* polar orthorhombic (Pca21) HfO2, clamped to the polar phase's (001) plane at -3% biaxial strain, in its own lowest orientation: r²SCAN+rVV10 (remark: not checked against measurements) energy referenced to the polar Pca21 film -67.8 meV per formula unit